Calculated properties

LAK ΔSCF on r2SCAN geometries predicts that a Zn atom (neighbours O at 1.95, 1.99, 2.04 and 2.09 Å; nearest metal Ga at 2.78 Å; 2.13 Å from the defect) at an O vacancy (charge +2; the missing O was bonded to 1 Ga and 3 Zn; nearest metals Zn at 2.1 Å, Zn at 2.6 Å, Zn at 2.7 Å, Ga at 2.9 Å and In at 3.5 Å) in amorphous form of InGaZnO4 (remark: not checked against measurements; a learned potential made the glass; without the cell's charged background, about 0.2 eV higher per unit of positive charge) has a Zn 2p XPS binding energy shift vs. the mean over Zn atoms in the defect-free film of 0.63 eV.